First-principles data

## Ca<sub>2</sub>SbCl (No. 156)
PET-MAD-S 1.6 (machine-learned potential) results
elastic constant C44: 2.02 GPa
Poisson's ratio (Hill average): 0.394

## RuMgO<sub>3</sub> (No. 161)
LDA results
density of states within about 0.4 eV of the Fermi level: 0.817 states/eV per atom
largest spin moment on one atom: 0.000 μB

## B<sub>2</sub>NP (11-20) surface (No. 160), 8.7-Å-thick slab
r²SCAN results
electron affinity: 4.4 eV

## ZnSn<sub>3</sub>O<sub>4</sub> (No. 25), free-standing 2D crystal, 1 monolayer
LDA results
remark: doubtful: it relaxed to a cell whose proportions differ from the given one's by over 8%
cleavage energy: 0.4 J/m2

## NbTaP<sub>2</sub> (010) surface (No. 7), 14.1-Å-thick slab
GGA-PBEsol results
surface energy: 2.6 J/m2

## tungsten ditelluride, free-standing 2D crystal, with -0.75% equibiaxial strain applied in the sheet plane
revPBE results
ionization energy: 4.5 eV

## CuCo (11-20) surface (No. 187), 7.4-Å-thick slab
GGA-PBEsol results
density of states within about 0.2 eV of the Fermi level: 1.112 states/eV per atom
spin polarisation near the Fermi level: -74.09 %
largest spin moment on one atom: 1.787 μB

## ZrHf<sub>2</sub>Se<sub>6</sub>, free-standing 2D crystal
HSE06@PBE results
electron affinity: 4.6 eV

## Si<sub>2</sub>CGe (11-20) surface (No. 160), 6.9-Å-thick slab
GGA-PBE results
density of states within about 0.2 eV of the Fermi level: 0.277 states/eV per atom

## InGa4As3Sb2 (Imm2), (010) surface, 4.3 Å film
GGA-PBE results
electron affinity: 4.1 eV

## matlockite PbFCl (100) surface, 6.1-Å-thick slab
PBE+SOC results
surface energy: 0.3 J/m2

## Fe<sub>4</sub>TeS<sub>7</sub> (No. 146)
GGA-PBE results
calculated band gap: 0.2 eV

## Ga<sub>5</sub>P<sub>3</sub>AsSb (No. 8), neutral vacant gallium site (site 5 of 5), 30-atom supercell, referenced to the pure elements
PET-OMat-S+D3(BJ) (machine-learned potential) results
formation energy: 1.3 eV

## LuCoTeSe (P3m1), (11-20) surface, 3.7 Å film
LDA results
work function: 4.6 eV

## SnSiO<sub>4</sub> (010) surface (No. 65), 13.0-Å-thick slab
GGA-PBE results
ionization energy: 7.3 eV

## TiSnO4 (Cmmm), (100) surface, 10.0 Å film
GGA-PBEsol results
remark: doubtful: it includes the strain energy of another functional's geometry
surface energy: 1.3 J/m2

## yttrium platinum antimonide (110) surface (No. 216), 11.5-Å-thick slab
r²SCAN results
surface energy: 1.2 J/m2

## ZnCdSeTe (No. 160), neutral cadmium on the zinc site, 28-atom supercell, referenced to the pure elements
SevenNet-l3i5+D3(BJ) (machine-learned potential) results
formation energy: 0.2 eV

## MnCo2 (P-3m1), (0001) surface, 17.9 Å film
GGA-PBEsol results
remark: doubtful
mean distance to the nearest neighbour: 2.381 Å
distance between the film's outermost nuclei: 15.67 Å
shortest distance between two atoms: 2.354 Å

## TiTaCN (No. 123), zirconium dopant on a titanium site, substitution level 1/8
GGA-PBEsol results
density of states within about 0.4 eV of the Fermi level: 0.349 states/eV per atom

## InGaSb2 (P3m1), (11-20) surface, 11.1 Å film
r²SCAN results
remark: doubtful: it includes the strain energy of another functional's geometry
surface energy: 0.4 J/m2

## Hg<sub>2</sub>CdTe<sub>3</sub>, (010)-cut slab, approximately 14 Å thick, {110} in cubic notation
r²SCAN results
electron affinity: 4.3 eV

## SnCdGe<sub>2</sub>Te<sub>2</sub> (No. 160)
PBE+D3(BJ) results
density of states within about 0.2 eV of the Fermi level: 0.244 states/eV per atom

## orthorhombic BaCl2 (Pnma), neutral Cl vacancy (3-fold site), 24-atom cell, Cl-rich
GGA-PBEsol results
formation energy: 4.4 eV

## NiRuGe<sub>4</sub> (No. 166), neutral vacant nickel site, 24-site supercell
r²SCAN results
density of states within about 0.4 eV of the Fermi level: 0.494 states/eV per atom

## TiSi2C3 (P63mc)
HSE results
calculated widest gap near the Fermi level: 1.901 eV
calculated gap between filled and empty levels: 1.901 eV

## calcium chloride (No. 166), free-standing 2D crystal, 3-layer stack
LDA results
calculated smallest direct gap: 5.615 eV
lab value: bulk CaCl2 (Pnnm): band gap = 10.5 eV (single crystal, XPS and quantum yield)

## AlGaSbAs (No. 24)
PET-OMAD-S (machine-learned potential) results
bulk modulus: 56 GPa

## PtSnSSe<sub>3</sub> (No. 6), free-standing 2D crystal, 4-layer stack
HSE results
calculated smallest direct gap: 1.090 eV

## SnGeSe<sub>2</sub> (No. 26), free-standing 2D crystal, 2-layer stack
PBE0@PBE results
remark: doubtful
electron affinity: 3.5 eV

## Al3P2As (C222)
GFN1-xTB (tight binding) results
bulk modulus: 69 GPa

## W<sub>2</sub>S<sub>3</sub>Se (No. 6)
HSE06@PBE results
calculated band gap: 1.5 eV